First-principles data

Within r2SCAN, Zr2Fe2Ga in No. 12 is found to have a lattice parameter a of 8.670 Å, a b lattice parameter of 5.141 Å, a unit cell dimension c of 4.045 Å, a calculated density of 7.577 g/cm3, a mean NN distance of 2.420 Å and an average distance between Ga and its 4 nearest neighbours of 2.531 Å.
Within r2SCAN, Rb2Ca2SbBi in P4mm (+3% uniaxial strain along [100]) is found to have an elastic strain energy of 3.804 meV/atom and a uniaxial normal stress (compression negative) of 0.964 GPa.
Within r2SCAN, NaRuF6 in No. 148 (under biaxial strain of +1% in the (0001) plane, other dimensions fixed) is found to have a largest local magnetic moment (spin contribution) of 1.842 μB, an elastic strain energy of 0.159 meV/atom and an average in-plane normal stress (+ tensile, − compressive) of 0.168 GPa.
TaNb3 in No. 63 was studied in MACE-MPA-0 (machine-learned potential), where its atomic volume equals 18 Å^3/atom.
Within r2SCAN, Li3YAs2 in P-3m1 is found to have a calculated VBM–CBM gap of 0.5 eV.
Within PBEsol+DMFT, VSn2S3Se3 in R3 (-1.2% biaxial strain in the (0001) plane) is found to have a calculated VBM–CBM gap of 0.0 eV.
NaGa4 in No. 139 was studied in MS-B86bl, where its density of states within about 0.2 eV of the Fermi energy equals 0.225 states/eV per atom.
Ag2HgSbTe4 in I-42m was studied in PBEsol, where its frequency of the lowest Γ-point optical mode (negative values denote imaginary frequencies) equals 23.85 1/cm.
Within PBEsol, CdBeZn2S4 in No. 156 is found to have an ε_s of 9.
Within PBEsol, orthorhombic zinc germanium nitride (+2.25% equibiaxial strain in (001)) is found to have an ε_s of 11.
Mg3RhGa2 in No. 71 (+2% axial strain in the [100] direction) was studied in MACE-MPA-0 (machine-learned potential) (remark: doubtful: it relaxed to a cell whose proportions differ from the given one's by over 8%), where its atomic volume equals 18 Å^3/atom.
Within HSE06, BiGaS3 in No. 11 is found to have a calculated E_g^dir of 2.485 eV.